Computed values

DFT-PBEsol predicts that tetragonal Mo<sub>8</sub>Ti(100) surface (space group I4/mmm) (9.4 Å film) has a density of states within about 0.2 eV of the Fermi level of 0.865 states/eV per atom.

HISS gives a (001) thin film of In<sub>2</sub>PdLa (about 11 Å thick, with Sn for the outermost In) a density of states within about 0.2 eV of the Fermi level of 0.444 states/eV per atom.

DFT-PBEsol predicts that a (110) film of LaZrPd2 (about 7 Å thick (on the ordered crystal's own axes), with Sc for the outermost La) (remark: doubtful) has a density of states within about 0.2 eV of the Fermi level of 1.040 states/eV per atom.

DFT-PBEsol gives monoclinic Zr<sub>2</sub>Hf<sub>2</sub>N<sub>3</sub> (space group C2/m) a density of states within about 0.2 eV of the Fermi level of 0.359 states/eV per atom, a shear modulus (Hill average) of 119.6 GPa, a Young's modulus (Hill average) of 304.1 GPa, a Poisson's ratio (Hill average) of 0.272, a longitudinal speed of sound in a polycrystal of 6.056 km/s and a transverse speed of sound in a polycrystal of 3.392 km/s.

optB88-vdW gives tetragonal Zn<sub>4</sub>Pt<sub>5</sub>Fe(101) surface (space group P4/mmm) (11.1 Å film) a density of states within about 0.2 eV of the Fermi level of 0.437 states/eV per atom, a spin polarisation near the Fermi level of -29.89 % and a largest spin moment on one atom of 3.088 μB.

BEEF-vdW predicts that a (001) thin film of CoTi (about 8 Å thick, with Ir for the outermost Co) has a density of states within about 0.2 eV of the Fermi level of 0.717 states/eV per atom.

vdW-DF2 gives tetragonal U<sub>2</sub>O<sub>2</sub>Te(101) surface (space group I4/mmm) (7.4 Å film) (remark: doubtful) a density of states within about 0.2 eV of the Fermi level of 0.915 states/eV per atom and a spin polarisation near the Fermi level of 90.65 %.

BEEF-vdW gives tetragonal MnMg<sub>3</sub>O<sub>4</sub>(100) surface (space group I4/mmm) (10.6 Å film) (remark: not the ground state) a density of states within about 0.2 eV of the Fermi level of 0.036 states/eV per atom, a spin polarisation near the Fermi level of 52.86 % and a largest spin moment on one atom of 4.472 μB.

HSEsol predicts that tetragonal Au<sub>3</sub>Nb<sub>2</sub> (space group I4/mmm) has a density of states within about 0.2 eV of the Fermi level of 0.543 states/eV per atom.

rVV10 predicts that orthorhombic V<sub>3</sub>Ti(110) surface (space group Cmcm) (9.9 Å film) has a density of states within about 0.2 eV of the Fermi level of 1.523 states/eV per atom.

hybrid DFT (HSE06) gives orthorhombic PtTa<sub>5</sub>(010) surface (space group Cmmm) (20.2 Å film) a density of states within about 0.2 eV of the Fermi level of 0.726 states/eV per atom.

DFT (r2SCAN) gives orthorhombic YB<sub>2</sub>C(010) surface (space group Pbam) (10.2 Å film) a density of states within about 0.2 eV of the Fermi level of 0.241 states/eV per atom.